{"compound": "bare TiN(100)", "system": "reaction [CH3O]* + Hf(NMe2)4 → NMe2* + [CH3O]Hf(NMe2)3 (Hf(NMe2)4 = tetrakis(dimethylamido)hafnium) at a full inhibitor layer of trimethoxy(propyl)silane (bound by Si(nPr)(OMe)3 → SiC5H13O2* + CH3O*; 1.7 per nm²), less one molecule per cell,, 1.78 nm² cell", "method": "optB88-vdW//r2SCAN+rVV10", "remark": "not checked against measurements; from a constrained structure, not a true saddle; its electronic state is in doubt; the constraint may raise the top; the products lie above the transition state", "ETS relative to the separated reactants [eV]": -0.74}